DFT results

According to r2SCAN+rVV10, the reaction P=O + NH3 → P(NH2)-OH of one molecule with one P=O bond in P2O5-SiO2 glass with an atomic ratio Si:P of 8:1 (model composition Si32P4O74) (at one 1.45 Å bond picked as typical, with the attacked P bonded to 4 O, and the double bond's O to 1 P, with the molecule beside it, before it reacts) (remark: the glass is a bond-switching model) has a distance from the attacked P to the double bond's O of 1.45 Å, a distance of the molecule's nitrogen atom from the attacked phosphorus atom of 5.48 angstrom, a separation of the migrating hydrogen from the molecule-derived nitrogen of 1.02 angstrom and a distance from the double bond's O to the transferred H of 5.17 Å.